1. KNa2SbCl6 (R3, rhombohedral), substitutional lead impurity at the sodium site (site 1 of 2), 1 out of 8: LDA (VWN) (remark: doubtful: the moment doesn't fit the electron count, so bands are partly filled on this k-mesh) total magnetic moment per cell 0.820 μB, largest single-site spin moment (m_max) 0.102 μB
2. RbCu2Br3 (Cmcm, orthorhombic), neutral bromine vacancy defect (5-fold site), simulation box of 24 atoms: PBEsol total magnetic moment per cell 0.926 μB, largest single-site spin moment (m_max) 0.111 μB
3. Li4Ca2MgSi2N6 (C2/m), Pt substituting for Li, 1 in 12: HLE16 total magnetic moment per cell 1 μB, largest single-site spin moment (m_max) 0.373 μB
4. ordered MoS1.5Se0.5 (R3m, rhombohedral), substitutional arsenic impurity at the selenium site (site 1 of 2), 1 out of 6: r²SCAN+D3(BJ) (remark: doubtful) total magnetic moment per cell 0.250 μB, largest single-site spin moment (m_max) 0.047 μB
5. ordered Ge0.5Si0.5O2 (I-4, tetragonal), substitutional indium impurity at the silicon site, 20% In doping: r²SCAN total magnetic moment per cell 1 μB, largest single-site spin moment (m_max) 0.163 μB
6. tetragonal lead titanate (P4mm, tetragonal), substitutional tellurium impurity at the lead site, 1 out of 8: r²SCAN+rVV10 total magnetic moment per cell 2 μB, largest single-site spin moment (m_max) 0.194 μB
7. wolframite-type NiMoO4 (P2/c), Ir substituting for Ni, 1 in 4: mBEEF (remark: not the ground state) total magnetic moment per cell 5 μB, largest single-site spin moment (m_max) 1.600 μB
8. cubic antiperovskite Ca3GeO (Pm-3m, cubic), substitutional chlorine impurity at the germanium site, 1 out of 8: CAM-B3LYP (remark: doubtful) total magnetic moment per cell 3 μB
9. W2MoS4Te2, neutral molybdenum-on-tellurium antisite defect (next to 1 Mo and 2 W) in a sheet, simulation box of 27 atoms: SCAN total magnetic moment per cell 2 μB, largest single-site spin moment (m_max) 1.776 μB
10. CsCdTlCl6 (P312, trigonal), neutral chlorine vacancy defect, simulation box of 27 atoms: LDA total magnetic moment per cell 0.989 μB, largest single-site spin moment (m_max) 0.371 μB
11. In2Ge2O7 (Fd-3m), W substituting for Ge, 1 in 8: r²SCAN (remark: doubtful: the moment doesn't fit the electron count, so bands are partly filled on this k-mesh) total magnetic moment per cell 1.222 μB, largest single-site spin moment (m_max) 0.629 μB
12. In5Al2As7 (I-4m2, tetragonal), substitutional titanium impurity at the indium site (site 3 of 3), 1 out of 10: r²SCAN+D3(BJ) total magnetic moment per cell 1 μB, largest single-site spin moment (m_max) 0.874 μB
13. chalcopyrite magnesium silicon phosphide, substitutional rhenium impurity at the magnesium site, 10% Re doping: r²SCAN+D3(BJ)-ATM total magnetic moment per cell 1 μB, largest single-site spin moment (m_max) 0.371 μB
14. La2FeAlO6 (R-3, rhombohedral), neutral iron-on-aluminum antisite defect, simulation box of 40 atoms: r²SCAN (remark: not the ground state) total magnetic moment per cell 25 μB, largest single-site spin moment (m_max) 4.059 μB
15. Ba2OTe (P4/nmm, tetragonal), substitutional antimony impurity at the tellurium site, 25% Sb doping: DD-RSH-CAM total magnetic moment per cell 1 μB
16. Mg3Nb6O11 (P-3m1), Zr substituting for Nb, 1 in 12: r²SCAN+D3(BJ) total magnetic moment per cell 1 μB, largest single-site spin moment (m_max) 0.094 μB
17. Sr3Ga3Si2SbO14 (P321, trigonal), substitutional cadmium impurity at the gallium site, 1 out of 6: r²SCAN total magnetic moment per cell 1 μB, largest single-site spin moment (m_max) 0.221 μB
18. Ba2OFAt (C2/m, monoclinic), neutral fluorine vacancy defect, simulation box of 30 atoms: HLE17 total magnetic moment per cell 1.013 μB, largest single-site spin moment (m_max) 0.036 μB
19. ordered MoS0.5SeTe0.5 (P-6m2, hexagonal), neutral molybdenum-on-selenium antisite defect (site 1 of 2), simulation box of 36 atoms: N12 (remark: doubtful: the moment doesn't fit the electron count, so bands are partly filled on this k-mesh) total magnetic moment per cell 1.302 μB, largest single-site spin moment (m_max) 0.686 μB
20. montroydite (HgO) (Pnma), Au substituting for Hg, 1 in 16: rev-vdW-DF2 total magnetic moment per cell 0.997 μB, largest single-site spin moment (m_max) 0.380 μB
21. K5CoSeO2 (P4/mmm), As substituting for Se, 1 in 4: r²SCAN total magnetic moment per cell 9 μB, largest single-site spin moment (m_max) 1.907 μB
22. BaMnPtO6 (P312), neutral H interstitial, 27-atom cell: PBEsol+U total magnetic moment per cell 4.001 μB, largest single-site spin moment (m_max) 2.943 μB
23. CuAsSe2 (Pnma, orthorhombic), substitutional manganese impurity at the copper site, 12.5% Mn doping: rVV10 (remark: doubtful: the moment doesn't fit the electron count, so bands are partly filled on this k-mesh) total magnetic moment per cell 4.917 μB, largest single-site spin moment (m_max) 4.067 μB
24. 2H-silicon carbide, substitutional rhenium impurity at the silicon site, 1 out of 36: r²SCAN total magnetic moment per cell 1 μB
25. ordered Rb0.5K1.5NaAs (P3m1, trigonal), neutral sodium vacancy defect (site 1 of 2), simulation box of 32 atoms: PBEsol total magnetic moment per cell 1 μB, largest single-site spin moment (m_max) 0.123 μB
26. Al2Se3 (I41md), neutral Al vacancy, 30-atom cell: HSE06 (remark: doubtful) total magnetic moment per cell 0.000 μB, largest single-site spin moment (m_max) 0.000 μB
27. MgGa2SnN4 (I-42m, tetragonal), substitutional vanadium impurity at the tin site, 1 out of 4: TM (remark: doubtful) total magnetic moment per cell 0.926 μB
28. In3Al4As5Sb2 (Cm, monoclinic), substitutional lead impurity at the indium site (site 2 of 3), 1 out of 9: PBEsol (remark: doubtful) total magnetic moment per cell 0.374 μB, largest single-site spin moment (m_max) 0.045 μB
29. nickel aluminate spinel, substitutional arsenic impurity at the aluminum site, 6.25% As doping: HISS total magnetic moment per cell 16 μB, largest single-site spin moment (m_max) 1.748 μB
30. MnZnSnSe4 (Imma), Li substituting for Zn, 1 in 4: HSE12s total magnetic moment per cell 18.75 μB, largest single-site spin moment (m_max) 4.580 μB
31. In2GaBAs4 (Pmm2, orthorhombic), substitutional sulfur impurity at the arsenic site (next to 2 B), 1 out of 16: vdW-DF2 (remark: doubtful: the moment doesn't fit the electron count, so bands are partly filled on this k-mesh) total magnetic moment per cell 0.704 μB, largest single-site spin moment (m_max) 0.191 μB
32. iron indium selenide (FeIn2Se4) (I-42m, tetragonal), substitutional lithium impurity at the iron site, 1 out of 5: HSE12s total magnetic moment per cell 15 μB, largest single-site spin moment (m_max) 3.624 μB